Within optB88-vdW//rev-vdW-DF2, the reaction Rh(EtCp)(chd)* + O* → Rh(cyclo[C(CHCH3)CHCHCHCH])(chd)* + OH* on Rh(100) (chd: 1,3-cyclohexadiene) (remark: this method puts whole depositions too far uphill; a bond is so stretched that an adsorbate may be little more than its pieces; an adsorbate's ring lies on the surface, and has nearly left its metal) is found to have a reaction energy (each species adsorbed separately) of -3.10 eV.